Calculated properties

## Ga for Si in plane 3 (site 2, with 1 Ge and 3 Si as neighbours) at a contact of amorphous Ti0.33(Si,Ge)0.67 on Si0.5Ge0.5, sample 4
DFT-r2SCAN results
change in volume relative to the undoped structure: 1.70 Å3
residual energy (dopant removed): 0.0014 eV
residual volume change after dopant removal (absolute value): 0.20 Å3

## substitutional boron impurity at the a-Ti0.50(Si,Ge)0.50-on-Si0.5Ge0.5 contact (sample 14, atomic plane 4, Si site 1, first shell of 2 Ge and 2 Si)
DFT-r2SCAN results
change in volume relative to the undoped structure: -11.3 Å3
residual energy (dopant removed): 0.00065 eV
residual volume change after dopant removal (absolute value): 0.13 Å3

## P for Si in plane 4 (site 1, with 4 Si as neighbours) at a contact of amorphous Ti0.33Si0.67 on Si, sample 3
DFT-r2SCAN results
change in volume relative to the undoped structure: -1.77 Å3
residual energy (dopant removed): 0.00051 eV
residual volume change after dopant removal (absolute value): 0.37 Å3

## In substituting for Si in plane 3 (site 2, 4 Si neighbors) at the a-Ti0.50Si0.50/Si interface, sample 1
DFT-r2SCAN results
change in volume relative to the undoped structure: 5.67 Å3
residual energy (dopant removed): 6e-05 eV
residual volume change after dopant removal (absolute value): 0.030 Å3

## Al in a void of the film (site 1, with 2 Ti and 6 Si as neighbours) at a contact of amorphous Ti0.50Si0.50 on Si, wide sample 3
DFT-r2SCAN results
change in volume relative to the undoped structure: 16.6 Å3
residual energy (dopant removed): 0.0022 eV
residual volume change after dopant removal (absolute value): 0.0070 Å3

## a-Ti0.50(Si,Ge)0.50/Si0.5Ge0.5 interface with As replacing Ge at site 8 of the amorphous film (6 Ti and 1 Ge neighbours, sample 9)
DFT-r2SCAN results
change in volume relative to the undoped structure: 2.88 Å3
residual energy (dopant removed): 2e-05 eV
residual volume change after dopant removal (absolute value): 0.55 Å3

## P substituting for Si in plane 4 (site 1, 4 Si neighbors) at the a-Hf0.50Si0.50/Si interface, sample 3
DFT-r2SCAN results
change in volume relative to the undoped structure: 1.47 Å3
residual energy (dopant removed): 0.00024 eV
residual volume change after dopant removal (absolute value): 0.27 Å3

## In substituting for Ge in the amorphous Ti0.50(Si,Ge)0.50 contact film on Si0.5Ge0.5 (site 17 with 5 Ti, 1 Ge and 3 Si neighbors, wide sample 3)
DFT-r2SCAN results
change in volume relative to the undoped structure: 6.41 Å3
residual energy (dopant removed): 0.00073 eV
residual volume change after dopant removal (absolute value): 0.14 Å3

## indium replacing silicon at site 3 (surrounded by 1 Mo and 4 Si) in atomic plane 2 of sample 1 of an amorphous Mo0.33Si0.67 contact on silicon
DFT-r2SCAN results
change in volume relative to the undoped structure: 12.6 Å3
residual energy (dopant removed): -0.013 eV
residual volume change after dopant removal (absolute value): 8.9 Å3

## phosphorus replacing silicon at site 4 (surrounded by 1 Ni and 4 Si) in atomic plane 2 of sample 2 of an amorphous Ni0.50Si0.50 contact on silicon
DFT-r2SCAN results
change in volume relative to the undoped structure: 0.506 Å3
residual energy (dopant removed): 0.0011 eV
residual volume change after dopant removal (absolute value): 0.45 Å3

## B substituting for Si in plane 3 (site 1, 4 Si neighbors) at the a-Ti0.50Si0.50/Si interface, sample 11
DFT-r2SCAN results
change in volume relative to the undoped structure: -11.9 Å3
residual energy (dopant removed): 0.00088 eV
residual volume change after dopant removal (absolute value): 0.19 Å3

## S for Ge in the film (site 15, with 5 Ti and 1 Ge as neighbours) at a contact of amorphous Ti0.50(Si,Ge)0.50 on Si0.5Ge0.5, wide sample 7
DFT-r2SCAN results
change in volume relative to the undoped structure: 1.54 Å3
residual energy (dopant removed): 0.0014 eV
residual volume change after dopant removal (absolute value): 0.14 Å3